First-principles data

a bilayer of GaSe-type Ga2SSe (Se-Ga-Ga-S from the bottom) on ZrS2 in AbC AbbA stacking, sites lettered from the bottom, anions in capitals, strained to a common lattice | rev-vdW-DF2 with spin-orbit coupling (remark: not checked against measurements) | valence band maximum with respect to the top-side vacuum level, at 0.21 of the Γ→K distance: -6.220 eV | VBM weight on layer 1 from the bottom: 12 % | VBM weight on layer 2 from the bottom: 88 % | vacuum-aligned CBM at M (top-side vacuum reference): -5.638 eV | proportion of the conduction-band-edge state localised in layer 1 from the bottom: 99 % | proportion of the conduction-band-edge state localised in layer 2 from the bottom: 1 %
parallel bilayer of CdI2-type ZnCl2 on GaS in AbbA BcA stacking, sites lettered from the bottom, anions in capitals, strained to a common lattice | HSE06 on r²SCAN+rVV10 geometries (remark: not checked against measurements) | valence band maximum with respect to the top-side vacuum level, at 0.27 of the Γ→K distance: -6.740 eV | VBM weight on layer 1 from the bottom: 97 % | VBM weight on layer 2 from the bottom: 3 % | vacuum-aligned CBM at M (top-side vacuum reference): -3.477 eV | proportion of the conduction-band-edge state localised in layer 1 from the bottom: 97 % | proportion of the conduction-band-edge state localised in layer 2 from the bottom: 3 %
bilayer of MoSiGeN4 (N-Ge-N-Mo-N-Si-N from the bottom) on WSi2N4 in AbBcBbA BaAcAaB stacking, sites lettered from the bottom, anions in capitals, strained to a common lattice | r²SCAN+rVV10 (remark: not checked against measurements) | VB edge position at Γ relative to E_vac on the upper side: -4.493 eV | VBM weight on layer 1 from the bottom: 99 % | VBM weight on layer 2 from the bottom: 1 % | energy of the conduction band bottom at K with the top-side vacuum level set to zero: -3.688 eV | proportion of the conduction-band-edge state localised in layer 1 from the bottom: 0.00 % | proportion of the conduction-band-edge state localised in layer 2 from the bottom: 100 %
AbC BcA stacking configuration of the parallel MgBr2-on-ZrSe2 bilayer, sites lettered from the bottom, anions in capitals, strained to a common lattice | HSE06 on r²SCAN+rVV10 geometries (remark: not checked against measurements) | VB edge position at Γ relative to E_vac on the upper side: -6.162 eV | VBM weight on layer 1 from the bottom: 100 % | VBM weight on layer 2 from the bottom: 0.00 % | vacuum-aligned CBM at M (top-side vacuum reference): -4.932 eV | proportion of the conduction-band-edge state localised in layer 1 from the bottom: 100 % | proportion of the conduction-band-edge state localised in layer 2 from the bottom: 0.00 %
a CuInP2S6-type monolayer of AgSbP2S6, relaxed from a polar start | HSE06 on r²SCAN+rVV10 geometries (remark: not checked against measurements; it has no polar well) | VBM with respect to the top-side vacuum level (at 0.47 of the way from Γ to M): -6.366 eV | energy of the conduction band bottom at K with the top-side vacuum level set to zero: -3.964 eV
bilayer of GaSe-type In2SSe (S-In-In-Se from the bottom) in AbbA BccB stacking, sites lettered from the bottom, anions in capitals | optB86b-vdW (remark: not checked against measurements) | vacuum-aligned VBM (upper-side vacuum): -5.830 eV | CB edge position vs. top vacuum level: -4.689 eV
vertical heterostructure of one GaSe monolayer on one polar α-In2Se3-type In2Te3 monolayer, 2×2 on √3×√3 cells, rotated by 30°, the polar layer strained to fit, the polar layer's dipole towards GaSe, which lies on its fourfold side | r²SCAN+rVV10 (remark: not checked against measurements) | valence band maximum relative to the vacuum above (at 0.43 of the way from Γ to K in the supercell's folded zone): -4.795 eV | VBM weight on layer 1 from the bottom: 100 % | VBM weight on layer 2 from the bottom: 0.00 % | conduction band minimum at the supercell Γ point relative to the vacuum level above: -3.849 eV | proportion of the conduction-band-edge state localised in layer 1 from the bottom: 70 % | proportion of the conduction-band-edge state localised in layer 2 from the bottom: 30 %
3-layer stack of α-In2Se3-type Ga2Se3 (fourfold side down) in AbBcA BcCaB CaAbC stacking, sites lettered from the bottom, anions in capitals | rev-vdW-DF2 with spin-orbit coupling (remark: not checked against measurements; rough, as the gap is nearly or fully closed) | VBM with respect to the top-side vacuum level (at 0.29 of the way from Γ to M): -6.166 eV | VBM weight on layer 1 from the bottom: 0.00 % | VBM weight on layer 2 from the bottom: 0.00 % | VBM weight on layer 3 from the bottom: 100 % | conduction band edge at a fraction 0.04 of the path from Γ to K with respect to the vacuum level above the slab: -6.237 eV | proportion of the conduction-band-edge state localised in layer 1 from the bottom: 3 %
monolayer of ZrOF2 isostructural with NbOI2, relaxed from a polar start | DFT (LDA) (remark: not checked against measurements; it has no polar well) | vacuum-aligned VBM (upper-side vacuum): -7.053 eV | CB edge position vs. top vacuum level: -3.692 eV
bilayer of HfSSe (Se-Hf-S from the bottom) on HfSSe (S-Hf-Se from the bottom) in AbC AcB stacking, sites lettered from the bottom, anions in capitals | optB86b-vdW (remark: not checked against measurements) | vacuum-aligned VBM (upper-side vacuum): -5.777 eV | CB edge position vs. top vacuum level: -5.159 eV
bilayer with SnS2 below and PtSSe above, AbC AcB stacking, PtSSe layered S-Pt-Se from the bottom, sites lettered from the bottom, anions in capitals, strained to a common lattice | r²SCAN+rVV10 (remark: not checked against measurements) | valence band maximum with respect to the top-side vacuum level, at 0.31 of the Γ→K distance: -5.720 eV | VBM weight on layer 1 from the bottom: 13 % | VBM weight on layer 2 from the bottom: 87 % | vacuum-aligned CBM at M (top-side vacuum reference): -4.432 eV | proportion of the conduction-band-edge state localised in layer 1 from the bottom: 95 % | proportion of the conduction-band-edge state localised in layer 2 from the bottom: 5 %
AbbA BcA HfSSe/GaSe bilayer, HfSSe on top with its S plane facing GaSe, then Hf, then Se, sites lettered from the bottom, anions in capitals, strained to a common lattice | rev-vdW-DF2 (remark: not checked against measurements) | vacuum-aligned VBM (upper-side vacuum): -6.016 eV | CB edge position vs. top vacuum level: -5.196 eV
bilayer of BiTeCl (Te-Bi-Cl from the bottom) on BiTeCl (Cl-Bi-Te from the bottom) in AcB CbA stacking, sites lettered from the bottom, anions in capitals | HSE06 on r²SCAN+rVV10 geometries (remark: not checked against measurements) | VB edge position at Γ relative to E_vac on the upper side: -6.917 eV | VBM weight on layer 1 from the bottom: 50 % | VBM weight on layer 2 from the bottom: 50 % | zone-center conduction-band minimum (CBM) measured from the upper-surface vacuum level: -4.975 eV | proportion of the conduction-band-edge state localised in layer 1 from the bottom: 50 % | proportion of the conduction-band-edge state localised in layer 2 from the bottom: 50 %
a bilayer of BiTeBr (Br-Bi-Te from the bottom) on BiTeBr (Te-Bi-Br from the bottom) in AbC AcB stacking, sites lettered from the bottom, anions in capitals | optB86b-vdW (remark: not checked against measurements) | vacuum-aligned VBM (upper-side vacuum): -5.795 eV | CB edge position vs. top vacuum level: -4.236 eV
stack of two identically oriented MgBr2 monolayers in the AbC BcA arrangement, sites lettered from the bottom, anions in capitals | DFT (LDA) (remark: not checked against measurements) | vacuum-aligned VBM (upper-side vacuum): -7.416 eV | CB edge position vs. top vacuum level: -2.828 eV
bilayer of H-MoSeTe (Te-Mo-Se from the bottom) on H-MoSeTe (Se-Mo-Te from the bottom) in AbA CbC stacking, sites lettered from the bottom, anions in capitals | optB86b-vdW (remark: not checked against measurements) | vacuum-aligned VBM (upper-side vacuum): -5.665 eV | CB edge position vs. top vacuum level: -4.463 eV